Relaxed structures from a DFT study of these cases:
- O on C's site with added H near the interface of nitrided SiO2 on the polar faces of 4H-SiC
- O on C's site near the interface of nitrided SiO2 on the polar faces of 4H-SiC

They can include metastable forms and reference structures, such as a clean host or a free molecule. Learned potentials proposed many of the starting structures, and made any amorphous part.

A periodic cell (C82H4N13O63Si122, charge +2, net moment 1 μB), relaxed in r2SCAN:
284
Lattice="11.0972 0 0 -0.4268 11.089 0 -0.4669 -0.38 26.8402" pbc="T T T"
C 7.993 0.712 0.546
C 2.031 2.071 0.722
C 3.292 7.299 0.707
C 0.213 7.964 0.701
C 10.135 2.951 0.801
C 6.349 6.526 0.764
N 5.012 1.389 0.927
C 1.222 5.071 0.87
N 8.383 8.798 0.893
N 5.413 9.577 0.871
N 2.457 10.262 0.949
N 10.55 10.983 0.904
N 7.102 3.62 0.977
N 4.2 4.297 0.979
N 9.259 5.838 1.014
Si 9.735 1.147 1.306
Si 6.688 1.914 1.347
Si 5.036 7.864 1.28
Si 2 8.563 1.336
Si 10.053 9.302 1.299
Si 7.111 10.019 1.25
Si 1.583 0.336 1.361
Si 3.764 2.6 1.36
Si 0.769 3.345 1.426
Si 8.784 4.148 1.43
Si 5.849 4.788 1.438
Si 2.951 5.525 1.43
Si 8.058 7.089 1.405
Si 4.147 10.77 1.359
Si -0.15 6.262 1.472
C 9.691 1.145 3.216
C 6.718 1.868 3.244
C 5.003 7.784 3.202
C 2.001 8.509 3.237
C 10.133 9.251 3.217
C 7.138 10.039 3.188
C 1.585 0.39 3.255
C 3.721 2.603 3.262
C 0.753 3.347 3.297
C 8.84 4.1 3.303
C 5.864 4.839 3.308
C 2.89 5.574 3.301
C -0.111 6.299 3.326
C 7.989 7.069 3.285
C 4.151 10.745 3.252
Si 8.846 10.498 3.841
Si 6.287 0.152 3.869
Si 3.296 0.881 3.884
Si 0.307 1.617 3.878
Si 8.415 2.365 3.883
Si 5.435 3.1 3.893
Si 2.461 3.84 3.91
Si 10.555 4.573 3.92
Si 7.565 5.34 3.918
Si 4.592 6.074 3.901
Si 1.6 6.798 3.905
Si 9.698 7.55 3.903
Si 6.708 8.309 3.855
Si 3.72 9.017 3.857
Si 0.73 9.75 3.869
C 6.29 0.149 5.778
C 3.3 0.886 5.786
C 0.308 1.621 5.777
C 8.423 2.363 5.785
C 5.442 3.103 5.79
C 2.456 3.846 5.802
C 10.558 4.581 5.808
C 7.567 5.335 5.806
C 4.589 6.074 5.797
C 1.597 6.802 5.804
C 9.698 7.548 5.798
C 6.705 8.292 5.774
C 3.722 9.015 5.774
C 0.736 9.748 5.776
C 8.847 10.49 5.757
Si 1.589 0.386 6.378
Si 9.699 1.121 6.382
Si 6.718 1.871 6.403
Si 3.738 2.612 6.399
Si 0.744 3.347 6.399
Si 8.842 4.095 6.399
Si 5.861 4.833 6.411
Si 2.885 5.574 6.407
Si -0.118 6.315 6.403
Si 7.988 7.059 6.408
Si 5.004 7.794 6.406
Si 2.018 8.525 6.404
Si 10.128 9.268 6.399
Si 7.14 10.009 6.393
Si 4.157 10.743 6.39
C 1.592 0.384 8.269
C 9.701 1.114 8.274
C 6.72 1.874 8.304
C 3.744 2.617 8.291
C 0.745 3.35 8.294
C 8.839 4.1 8.283
C 5.857 4.831 8.312
C 2.886 5.576 8.303
C -0.121 6.321 8.297
C 7.992 7.053 8.314
C 5.002 7.787 8.315
C 2.019 8.529 8.323
C 10.132 9.268 8.312
C 7.141 10.004 8.3
C 4.16 10.744 8.296
Si -0.106 -0.094 8.915
Si 7.998 0.639 8.921
Si 5.013 1.383 8.92
Si 2.045 2.096 8.871
Si 10.102 2.847 8.859
Si 7.141 3.603 8.925
Si 4.154 4.339 8.94
Si 1.173 5.103 8.887
Si 9.278 5.814 8.927
Si 6.285 6.553 8.931
Si 3.298 7.291 8.938
Si 0.305 8.032 8.934
Si 8.422 8.779 8.927
Si 5.435 9.508 8.926
Si 2.45 10.269 8.902
C 2.055 2.084 10.746
C 10.093 2.839 10.719
C -0.097 -0.094 10.84
C 7.999 0.638 10.831
C 5.009 1.384 10.829
C 7.146 3.607 10.831
C 1.172 5.109 10.763
C 9.288 5.81 10.845
C 6.285 6.549 10.837
C 8.428 8.78 10.837
C 5.43 9.494 10.84
C 2.451 10.278 10.819
C 4.148 4.345 10.865
C 3.279 7.292 10.892
C 0.31 8.029 10.894
Si 0.735 3.336 11.149
Si 2.016 8.57 11.344
Si 9.715 1.147 11.428
Si 6.715 1.883 11.435
Si 8.87 4.066 11.432
Si 7.999 7.048 11.433
Si 7.137 10.006 11.445
Si 4.171 10.75 11.432
Si 1.599 0.418 11.459
Si 3.717 2.609 11.453
Si 5.87 4.827 11.472
Si 2.839 5.542 11.501
Si -0.103 6.267 11.495
Si 5.008 7.759 11.464
Si 10.125 9.284 11.454
C 0.736 3.305 12.88
O 2.067 8.887 13.155
C 9.734 1.151 13.338
C 6.691 1.881 13.311
C 7.996 7.05 13.31
C 7.131 9.998 13.344
C 4.163 10.719 13.348
C 3.701 2.594 13.373
C 8.89 4.031 13.362
C 5.899 4.829 13.393
C 2.828 5.456 13.449
C 4.943 7.714 13.386
C 10.158 9.268 13.391
C 1.608 0.417 13.514
C -0.147 6.202 13.461
Si 0.346 1.828 13.906
Si 8.407 2.342 13.933
Si 2.216 3.686 13.896
Si -0.398 4.333 13.899
Si 7.65 5.314 13.925
Si 3.745 9.016 13.87
Si 6.287 0.167 13.952
Si 3.362 0.891 14.014
Si 5.432 3.123 13.998
Si 9.681 7.535 13.964
Si 6.698 8.261 13.97
Si 0.723 9.778 13.972
Si 8.82 10.544 13.959
Si 4.549 5.944 14.065
Si 1.502 6.456 14.276
C 0.728 3.273 15.209
O 3.373 8.791 15.427
O 7.904 5.433 15.546
H 6.684 8.245 15.452
O 3.649 0.932 15.643
O 8.405 2.171 15.571
O 8.575 10.716 15.594
N 6.313 0.4 15.695
O 4.543 5.688 15.708
N 9.538 7.709 15.685
N 5.372 3.102 15.757
N 0.8 9.353 15.826
N 1.575 6.531 16.03
Si 7.938 0.74 16.213
Si 5.073 1.462 16.309
H 0.71 3.239 16.299
Si 2.185 8.128 16.296
H 1.082 10.225 16.296
Si 8.914 6.279 16.472
Si 5.001 4.493 16.753
O 10.235 5.363 16.831
Si 10.428 8.667 16.771
Si 0.504 6.1 17.346
O 6.101 5.182 17.733
O 8.132 6.851 17.731
O 7.929 0.853 17.784
O 3.895 3.915 17.827
O 0.014 7.608 17.776
O 2.645 8.301 17.798
O 9.881 9.733 17.814
O 4.917 1.516 17.917
Si 6.816 6.38 18.556
O 1.087 5.545 18.744
O 5.863 7.68 18.715
Si 3.979 2.573 18.759
O 0.198 0.71 18.914
O 2.503 1.935 18.907
O 1.93 10.353 19.142
Si 7.594 0.357 19.285
Si 2.428 8.819 19.324
O 5.96 10.359 19.296
Si 9.996 10.47 19.27
Si 1.702 0.708 19.544
Si 5.478 8.868 19.761
O 8.508 10.7 19.751
O 7.42 5.855 19.944
O 3.881 8.85 20.002
O 7.433 1.705 20.143
Si 0.645 6.352 20.13
O 1.411 7.806 20.075
O 4.578 2.788 20.226
O 10.106 6.246 20.163
O -0.382 9.798 20.585
O 8.894 3.897 20.837
Si 8.77 5.524 20.782
O 6.189 8.489 21.146
O 1.539 0.765 21.159
Si 7.898 2.712 21.341
O 1.172 5.649 21.471
Si 5.095 2.625 21.754
O 6.518 3.396 21.867
Si 0.23 10.657 21.857
O 5.42 1.088 22.168
O 7.61 10.435 22.159
O 8.554 6.107 22.255
O 8.626 1.858 22.509
Si 6.606 9.226 22.512
O 10.536 0.117 22.734
O 3.956 3.151 22.753
O 1.235 9.87 22.847
Si 8.973 0.351 23.004
Si 1.284 5.793 23.075
O 5.316 9.827 23.267
O 7.337 8.165 23.436
Si 5.269 0.25 23.549
Si 7.714 6.611 23.519
O 2.35 6.936 23.472
O 1.813 4.385 23.627
O 6.384 5.705 23.677
O -0.117 6.162 23.765
O 3.704 0.223 23.867
Si 3.181 3.667 24.068
Si 2.031 10.353 24.189
O 8.63 0.024 24.567
O 4.597 7.323 24.724
O 6.138 0.882 24.784
O 4.202 4.678 24.807
Si 5.295 5.862 24.849
O 8.614 6.554 24.84
Si 3.002 7.534 24.817
O 2.588 9.069 24.969
O 1.494 0.132 25.142
O 2.666 2.517 25.08
Si 10.104 6.069 25.124
O -0.047 2.176 25.21
O 8.273 2.376 25.35
Si 7.604 0.876 25.512
O 9.974 4.483 25.471
Si 1.424 1.658 25.688
Si 9.737 2.922 25.822
O 2.525 6.703 26.135
O -0.293 7.161 26.137
O 6.143 5.861 26.219
H 0.798 4.699 26.619

A periodic cell (C82H4N13O63Si122, charge +2, net moment 1 μB), relaxed in r2SCAN:
284
Lattice="11.0972 0 0 -0.4268 11.089 0 -0.4669 -0.38 26.8402" pbc="T T T"
C 7.994 0.712 0.546
C 2.033 2.071 0.72
C 3.294 7.3 0.706
C 0.215 7.963 0.703
C 10.136 2.95 0.802
C 6.35 6.526 0.762
N 5.013 1.389 0.928
C 1.223 5.071 0.871
N 8.384 8.797 0.893
N 5.414 9.577 0.871
N 2.458 10.261 0.948
N 10.551 10.982 0.904
N 7.103 3.619 0.977
N 4.201 4.296 0.978
N 9.26 5.837 1.015
Si 9.736 1.146 1.307
Si 6.689 1.913 1.349
Si 5.037 7.864 1.281
Si 2.002 8.563 1.337
Si 10.054 9.301 1.3
Si 7.112 10.018 1.251
Si 1.584 0.336 1.36
Si 3.765 2.6 1.36
Si 0.771 3.344 1.427
Si 8.785 4.147 1.432
Si 5.851 4.788 1.437
Si 2.953 5.526 1.429
Si 8.058 7.088 1.405
Si 4.148 10.769 1.359
Si -0.149 6.262 1.473
C 9.692 1.144 3.217
C 6.719 1.867 3.245
C 5.003 7.783 3.203
C 2.002 8.508 3.238
C 10.134 9.25 3.218
C 7.139 10.038 3.189
C 1.586 0.389 3.255
C 3.722 2.602 3.262
C 0.754 3.345 3.298
C 8.841 4.099 3.304
C 5.865 4.838 3.308
C 2.891 5.574 3.301
C -0.11 6.298 3.327
C 7.99 7.067 3.285
C 4.152 10.743 3.252
Si 8.847 10.497 3.843
Si 6.288 0.15 3.871
Si 3.297 0.88 3.885
Si 0.308 1.616 3.88
Si 8.416 2.364 3.885
Si 5.436 3.099 3.894
Si 2.462 3.839 3.91
Si 10.556 4.571 3.922
Si 7.566 5.338 3.919
Si 4.593 6.073 3.902
Si 1.601 6.797 3.907
Si 9.699 7.549 3.905
Si 6.709 8.307 3.856
Si 3.72 9.016 3.858
Si 0.73 9.749 3.87
C 6.29 0.147 5.779
C 3.301 0.883 5.786
C 0.309 1.619 5.779
C 8.423 2.361 5.787
C 5.443 3.102 5.79
C 2.457 3.844 5.803
C 10.559 4.58 5.81
C 7.568 5.333 5.807
C 4.59 6.072 5.798
C 1.598 6.8 5.806
C 9.699 7.546 5.8
C 6.705 8.29 5.775
C 3.722 9.013 5.776
C 0.737 9.746 5.777
C 8.848 10.489 5.759
Si 1.59 0.384 6.381
Si 9.7 1.12 6.384
Si 6.719 1.869 6.404
Si 3.739 2.61 6.4
Si 0.745 3.345 6.401
Si 8.843 4.094 6.401
Si 5.862 4.831 6.412
Si 2.886 5.573 6.409
Si -0.118 6.314 6.406
Si 7.989 7.057 6.41
Si 5.004 7.792 6.407
Si 2.019 8.524 6.407
Si 10.128 9.266 6.402
Si 7.14 10.007 6.394
Si 4.156 10.741 6.392
C 1.592 0.382 8.271
C 9.701 1.113 8.275
C 6.721 1.871 8.306
C 3.744 2.613 8.291
C 0.745 3.348 8.296
C 8.84 4.098 8.286
C 5.859 4.828 8.313
C 2.887 5.573 8.305
C -0.12 6.319 8.301
C 7.993 7.051 8.317
C 5.002 7.785 8.317
C 2.019 8.527 8.326
C 10.132 9.267 8.315
C 7.141 10.001 8.301
C 4.159 10.741 8.3
Si -0.106 -0.095 8.92
Si 7.998 0.636 8.923
Si 5.013 1.38 8.921
Si 2.045 2.093 8.874
Si 10.102 2.846 8.862
Si 7.143 3.6 8.927
Si 4.156 4.335 8.939
Si 1.173 5.101 8.89
Si 9.28 5.812 8.932
Si 6.285 6.55 8.933
Si 3.297 7.289 8.94
Si 0.305 8.031 8.939
Si 8.422 8.777 8.93
Si 5.435 9.505 8.927
Si 2.448 10.266 8.908
C 2.055 2.081 10.747
C 10.093 2.838 10.722
C -0.097 -0.094 10.841
C 7.999 0.635 10.833
C 5.01 1.379 10.831
C 7.149 3.603 10.834
C 1.174 5.106 10.765
C 6.285 6.546 10.842
C 8.427 8.777 10.837
C 5.428 9.49 10.843
C 2.448 10.274 10.827
C 4.154 4.337 10.86
C 9.291 5.809 10.852
C 3.277 7.288 10.898
C 0.308 8.03 10.9
Si 0.736 3.334 11.152
Si 9.716 1.146 11.431
Si 6.717 1.879 11.437
Si 8.873 4.065 11.438
Si 8.001 7.046 11.437
Si 2.011 8.566 11.354
Si 7.137 10.003 11.445
Si 4.168 10.746 11.43
Si 1.596 0.416 11.473
Si 3.716 2.603 11.454
Si 5.872 4.82 11.472
Si 2.845 5.53 11.497
Si -0.098 6.268 11.505
Si 5.006 7.755 11.463
Si 10.122 9.287 11.462
C 0.735 3.304 12.883
O 2.076 8.886 13.186
C 9.731 1.152 13.341
C 6.692 1.876 13.315
C 7.996 7.046 13.314
C 7.125 9.996 13.344
C 3.705 2.581 13.373
C 8.896 4.032 13.371
C 5.906 4.822 13.391
C 2.849 5.42 13.432
C 4.932 7.709 13.401
C 10.146 9.279 13.383
C 4.159 10.711 13.355
C 1.603 0.42 13.504
C -0.125 6.213 13.474
Si 3.713 9.007 13.816
Si 0.347 1.827 13.91
Si 8.409 2.339 13.938
Si 2.221 3.673 13.892
Si -0.388 4.341 13.904
Si 7.652 5.311 13.931
Si 6.286 0.162 13.951
Si 3.35 0.886 14.017
Si 5.433 3.118 13.997
Si 9.687 7.543 13.971
Si 6.699 8.26 13.968
Si 0.692 9.802 14.05
Si 8.819 10.54 13.953
Si 4.551 5.925 14.061
Si 1.555 6.438 14.269
C 0.733 3.273 15.212
H 6.666 8.254 15.453
O 3.329 8.798 15.48
O 3.664 0.923 15.639
O 8.396 2.156 15.576
O 7.892 5.431 15.556
O 8.58 10.702 15.595
N 6.308 0.377 15.702
O 4.564 5.686 15.705
N 9.486 7.721 15.688
N 0.739 9.285 15.72
N 5.38 3.099 15.758
N 1.644 6.467 16.01
H 4.009 9.051 16.131
Si 7.941 0.722 16.216
Si 5.075 1.464 16.309
H 0.723 3.231 16.302
Si 1.89 8.158 16.427
Si 8.884 6.307 16.474
Si 10.447 8.739 16.665
Si 5.003 4.49 16.754
O 10.216 5.418 16.862
Si 0.541 6.07 17.293
O 0.279 7.706 17.585
O 6.092 5.179 17.747
O 8.117 6.856 17.75
O 7.927 0.83 17.787
O 3.89 3.911 17.82
O 2.749 8.399 17.766
O 4.91 1.511 17.916
O 9.822 9.6 17.854
Si 6.805 6.378 18.569
O 1.068 5.557 18.725
O 5.855 7.685 18.718
O 0.207 0.637 18.846
Si 3.966 2.568 18.754
O 2.483 1.946 18.896
O 1.988 10.372 19.208
Si 7.607 0.353 19.296
Si 2.466 8.836 19.323
O 5.968 10.354 19.316
Si 9.995 10.419 19.254
Si 1.689 0.706 19.522
Si 5.494 8.861 19.786
O 8.523 10.704 19.764
O 7.409 5.86 19.958
O 1.418 7.808 20.015
O 3.9 8.825 20.039
O 7.45 1.713 20.138
O 10.099 6.275 20.137
Si 0.641 6.365 20.113
O 4.57 2.78 20.22
O -0.376 9.779 20.583
O 8.901 3.916 20.84
Si 8.771 5.543 20.78
O 1.474 0.804 21.132
O 6.22 8.475 21.159
Si 7.907 2.722 21.338
O 1.162 5.675 21.459
Si 5.1 2.622 21.745
Si 0.22 10.666 21.841
O 6.521 3.4 21.853
O 5.432 1.087 22.161
O 7.596 10.453 22.163
O 8.567 6.136 22.251
O 8.636 1.87 22.506
Si 6.612 9.231 22.524
O 10.528 0.101 22.736
O 3.965 3.144 22.751
O 1.251 9.898 22.821
Si 8.971 0.36 23.004
Si 1.285 5.8 23.067
O 5.31 9.825 23.262
Si 5.274 0.253 23.544
Si 7.723 6.625 23.521
O 2.351 6.941 23.467
O 7.351 8.182 23.456
O 1.821 4.387 23.598
O 6.389 5.721 23.67
O -0.113 6.16 23.766
O 3.71 0.238 23.863
Si 3.184 3.671 24.058
Si 2.035 10.366 24.175
O 8.633 0.031 24.568
O 4.598 7.331 24.717
O 6.141 0.882 24.781
O 4.203 4.687 24.794
Si 5.297 5.87 24.842
O 8.619 6.551 24.842
Si 3.003 7.543 24.811
O 2.587 9.078 24.952
O 1.498 0.139 25.133
O 2.661 2.531 25.077
Si 10.11 6.068 25.126
O -0.049 2.176 25.209
O 8.271 2.381 25.353
Si 7.605 0.879 25.513
O 9.978 4.482 25.473
Si 1.424 1.663 25.684
Si 9.737 2.922 25.823
O 2.527 6.714 26.131
O -0.289 7.161 26.138
O 6.141 5.864 26.215
H 0.799 4.698 26.62

A periodic cell (C82H4N13O63Si122, charge +1), relaxed in r2SCAN:
284
Lattice="11.0972 0 0 -0.4268 11.089 0 -0.4669 -0.38 26.8402" pbc="T T T"
C 8.001 0.707 0.542
C 2.041 2.065 0.716
C 3.304 7.297 0.7
C 0.225 7.956 0.693
C 10.144 2.946 0.796
C 6.358 6.522 0.758
N 5.022 1.384 0.921
C 1.232 5.065 0.862
N 8.394 8.792 0.887
N 5.424 9.572 0.865
N 2.467 10.256 0.941
N 10.56 10.976 0.897
N 7.113 3.614 0.971
N 4.211 4.291 0.971
N 9.27 5.83 1.007
Si 9.745 1.14 1.306
Si 6.698 1.909 1.349
Si 5.046 7.859 1.281
Si 2.011 8.558 1.335
Si 10.063 9.295 1.297
Si 7.122 10.012 1.251
Si 1.593 0.33 1.359
Si 3.775 2.595 1.358
Si 0.778 3.339 1.424
Si 8.794 4.142 1.431
Si 5.86 4.783 1.434
Si 2.962 5.521 1.423
Si 8.068 7.082 1.403
Si 4.157 10.764 1.358
Si -0.14 6.256 1.468
C 1.596 0.384 3.25
C 9.702 1.138 3.213
C 6.73 1.862 3.24
C 5.014 7.778 3.197
C 2.011 8.503 3.231
C 10.145 9.244 3.212
C 7.151 10.034 3.183
C 4.162 10.739 3.247
C 3.731 2.597 3.255
C 0.762 3.341 3.292
C 8.851 4.094 3.3
C 5.875 4.833 3.301
C 2.9 5.569 3.292
C -0.1 6.293 3.32
C 8.002 7.062 3.28
Si 8.859 10.491 3.845
Si 6.299 0.145 3.87
Si 3.306 0.875 3.884
Si 0.318 1.611 3.88
Si 8.427 2.359 3.886
Si 5.445 3.094 3.893
Si 2.471 3.833 3.906
Si 10.567 4.569 3.924
Si 7.576 5.333 3.919
Si 4.602 6.067 3.899
Si 1.61 6.792 3.905
Si 9.712 7.544 3.906
Si 6.721 8.303 3.854
Si 3.731 9.011 3.858
Si 0.741 9.744 3.872
C 6.303 0.142 5.773
C 3.311 0.878 5.781
C 0.319 1.615 5.774
C 8.435 2.357 5.782
C 5.452 3.096 5.784
C 2.465 3.837 5.791
C 10.571 4.579 5.81
C 7.578 5.329 5.803
C 4.599 6.066 5.788
C 1.609 6.796 5.798
C 9.713 7.542 5.797
C 6.721 8.286 5.764
C 3.734 9.008 5.767
C 0.749 9.741 5.773
C 8.863 10.481 5.759
Si 1.599 0.378 6.384
Si 9.712 1.113 6.388
Si 6.73 1.864 6.403
Si 3.746 2.605 6.4
Si 0.755 3.341 6.404
Si 8.855 4.09 6.403
Si 5.87 4.826 6.41
Si 2.894 5.563 6.402
Si -0.102 6.316 6.419
Si 8.003 7.054 6.41
Si 5.02 7.788 6.4
Si 2.031 8.518 6.412
Si 10.146 9.258 6.417
Si 7.154 10.001 6.397
Si 4.168 10.735 6.393
C 1.6 0.373 8.266
C 9.711 1.106 8.275
C 6.732 1.869 8.297
C 3.748 2.61 8.285
C 0.755 3.341 8.293
C 8.85 4.097 8.282
C 5.864 4.822 8.304
C 2.893 5.561 8.283
C -0.101 6.325 8.312
C 8.01 7.048 8.308
C 5.025 7.779 8.292
C 2.041 8.519 8.316
C 10.156 9.255 8.33
C 7.156 9.995 8.298
C 4.172 10.738 8.289
Si -0.095 -0.104 8.93
Si 8.006 0.631 8.924
Si 5.021 1.38 8.915
Si 2.051 2.081 8.879
Si 10.111 2.84 8.862
Si 7.15 3.598 8.925
Si 4.158 4.333 8.94
Si 1.184 5.097 8.893
Si 9.296 5.814 8.934
Si 6.302 6.545 8.923
Si 3.322 7.275 8.921
Si 8.44 8.771 8.94
Si 5.445 9.498 8.923
Si 2.461 10.255 8.912
Si 0.351 8.034 8.995
C 10.095 2.833 10.717
C 7.999 0.633 10.829
C 5.018 1.4 10.811
C 2.052 2.065 10.753
C 7.151 3.604 10.825
C 1.178 5.101 10.767
C 9.305 5.811 10.845
C 6.316 6.531 10.819
C 3.347 7.245 10.807
C 8.444 8.773 10.845
C 5.432 9.486 10.83
C 2.474 10.287 10.8
C -0.095 -0.102 10.85
C 4.147 4.336 10.866
C 0.398 8.044 10.982
Si 0.739 3.326 11.152
Si 9.715 1.139 11.433
Si 6.714 1.883 11.434
Si 8.873 4.065 11.427
Si 8.01 7.04 11.437
Si 5.036 7.728 11.448
Si 7.131 9.998 11.447
Si 4.175 10.774 11.416
Si 1.607 0.376 11.472
Si 3.709 2.605 11.456
Si 5.87 4.821 11.469
Si 2.847 5.561 11.484
Si -0.089 6.276 11.515
Si 2.233 8.572 11.506
Si 10.147 9.276 11.496
C 0.719 3.284 12.883
C 9.703 1.152 13.341
C 6.665 1.881 13.309
C 8.861 4.019 13.348
C 7.965 7.039 13.313
C 7.069 10.006 13.341
C 4.14 10.752 13.307
C 3.656 2.607 13.38
C 5.868 4.825 13.392
C 4.982 7.7 13.369
C 10.004 9.302 13.422
C 1.586 0.317 13.528
C 2.764 5.571 13.458
C -0.216 6.157 13.478
Si 3.648 8.978 13.612
Si 6.231 0.163 13.944
Si 0.334 1.795 13.905
Si 8.374 2.341 13.925
Si 2.179 3.728 13.904
Si 10.66 4.306 13.896
Si 7.627 5.305 13.918
O 1.282 8.273 13.93
Si 3.329 0.864 14.008
Si 5.399 3.121 13.991
Si 9.619 7.539 13.97
Si 6.668 8.258 13.968
Si 8.73 10.555 13.953
Si 4.528 5.979 14.056
Si 0.519 9.729 14.144
Si 1.385 6.611 14.217
C 0.696 3.257 15.208
O 3.282 8.891 15.256
O 7.931 5.397 15.539
H 6.681 8.251 15.452
O 3.616 0.936 15.643
O 8.369 2.18 15.568
O 8.527 10.725 15.601
N 6.275 0.407 15.695
O 4.532 5.696 15.703
N 9.513 7.705 15.701
N 5.345 3.104 15.754
N 1.544 6.746 15.967
N 0.624 9.529 16.007
Si 7.894 0.752 16.208
Si 5.036 1.464 16.302
H 0.672 3.23 16.297
Si 2.138 8.358 16.25
Si 8.961 6.233 16.448
H 0.798 10.417 16.49
Si 4.991 4.501 16.737
O 10.328 5.376 16.771
Si 10.315 8.678 16.844
Si 0.55 6.198 17.288
O 6.104 5.173 17.723
O 2.636 8.502 17.748
O 7.903 0.87 17.784
O 3.891 3.938 17.831
O 8.22 6.738 17.757
O -0.028 7.639 17.824
O 4.889 1.522 17.918
O 9.605 9.618 17.928
Si 6.87 6.335 18.544
O 0.339 0.522 18.717
O 1.147 5.609 18.677
O 5.993 7.689 18.687
Si 3.977 2.598 18.758
O 2.493 1.978 18.935
Si 7.623 0.437 19.307
Si 2.511 8.85 19.332
Si 9.986 10.464 19.265
O 6.082 10.341 19.359
O 2.123 10.415 19.377
Si 1.733 0.713 19.546
O 9.047 -0.078 19.846
Si 5.579 8.836 19.756
O 7.438 5.809 19.95
O 1.471 7.828 20.044
O 3.983 8.757 19.954
O 7.362 1.795 20.131
Si 0.687 6.378 20.079
O 4.587 2.818 20.224
O 10.146 6.235 20.154
O -0.392 9.788 20.577
Si 8.802 5.537 20.786
O 8.922 3.911 20.899
O 1.366 0.865 21.122
O 6.234 8.428 21.164
Si 7.889 2.739 21.357
O 1.209 5.676 21.431
Si 5.105 2.642 21.748
Si 0.194 10.68 21.837
O 6.518 3.425 21.905
O 7.599 10.413 22.145
O 5.436 1.102 22.154
O 8.566 6.179 22.235
O 8.609 1.836 22.494
Si 6.6 9.208 22.521
O 3.955 3.142 22.749
O 10.512 0.068 22.767
O 1.266 9.931 22.788
Si 8.951 0.333 22.996
Si 1.295 5.801 23.039
O 5.299 9.831 23.236
Si 5.277 0.261 23.532
Si 7.724 6.629 23.52
O 2.353 6.943 23.457
O 7.321 8.18 23.491
O 1.82 4.391 23.593
O 6.399 5.712 23.67
O -0.107 6.154 23.741
O 3.713 0.253 23.853
Si 3.181 3.675 24.056
Si 2.042 10.376 24.155
O 8.607 0.007 24.558
O 4.603 7.33 24.699
O 6.138 0.882 24.776
O 4.205 4.689 24.787
Si 5.302 5.87 24.836
O 8.633 6.546 24.831
Si 3.008 7.546 24.798
O 2.593 9.083 24.922
O 1.504 0.138 25.121
O 2.66 2.535 25.076
Si 10.125 6.061 25.109
O -0.044 2.168 25.204
O 8.282 2.368 25.342
Si 7.603 0.871 25.512
O 9.987 4.475 25.456
Si 1.429 1.659 25.683
Si 9.743 2.917 25.819
O 2.536 6.723 26.122
O -0.276 7.153 26.125
O 6.144 5.868 26.209
H 0.806 4.692 26.612
